| Compound | Space group | Case | Functional | Result |
|---|---|---|---|---|
| ZnSiAsP | No. 24 | temperature: 300, mass of: Si, mass: 72.6 | Boltzmann equation in the hybrid HSE06, with Si's mass set to 72.6 | share of the lattice thermal conductivity that is tunnelling between modes at 300 K by the Boltzmann equation in HSE06, with one element's mass changed 0.00 %; share of the heat-carrying phonons' scattering that is by four-phonon collisions at 300 K by the Boltzmann equation in HSE06, with one element's mass changed 7.0 %; free path beyond which half of the heat is carried at 300 K by the Boltzmann equation in HSE06, with one element's mass changed 280.5 nm; lattice thermal conductivity along a at 300 K by the Boltzmann equation in HSE06, with one element's mass changed 21.90 W/(m K); lattice thermal conductivity along b at 300 K by the Boltzmann equation in HSE06, with one element's mass changed 22.30 W/(m K); lattice thermal conductivity along c at 300 K by the Boltzmann equation in HSE06, with one element's mass changed 22.67 W/(m K) |
| hafnium zirconium nitride HfZrN | No. 156 | - | r²SCAN | shear modulus 83 GPa; Young's modulus 213 GPa |
| Mn2VO5 | C2/c | - | r²SCAN | volume 12 Å³/atom |
| KBaCu2Te4 | I4mm | (112) surface | GGA-PBEsol | surface energy 0.4 J/m2 |
| Rb2AlH2F3 | Cmmm | - | r²SCAN | electrons' distance to the next band at their edge 2.10 eV; holes' least distance to the next band, among the states near their edge 0.93 eV; hole mass in the lightest direction 1.76 mₑ; hole mass in the heaviest direction 6.18 mₑ; distance from the holes' edge to the other spin's 0.00 eV; holes' distance to the next band at their edge 1.41 eV |
| Li2Cr2(PO4)3 | No. 2 | - | r²SCAN+DMFT at 600 K with no U on the anions | weight of the conductivity under 0.5 eV by DMFT, as a share of the bands' 2 %; daylight transmittance of a metal's 10 nm film by DMFT 92 %; solar absorptance of a metal's flat surface by DMFT 90 %; absorption coefficient at 633 nm by DMFT 1.1 per μm; reflectance at 633 nm by DMFT 11 %; gap of the paramagnet in DMFT's optics 0.0 eV |
| Ag2SnSeS2 | No. 36 | - | HSE06+D3 | magnetic moment 0.0 μB/atom |
| manganese cobalt arsenide Mn5Co6As | No. 65 | - | r²SCAN | largest atomic moment 3.19 μB; magnetisation 1.85 T; size of the spin polarisation at Fermi level 100 %; lead of parallel spins over the best other order 67 meV per magnetic atom |